rhombohedral Y$_3$N$_2$F$_2$ in R$\bar{3}$m | r²SCAN+D4 | minimum plasma energy over polarizations: 0.72 eV | second-highest principal plasma energy divided by the highest: 1 | solar absorption efficiency of a flat surface: 53 %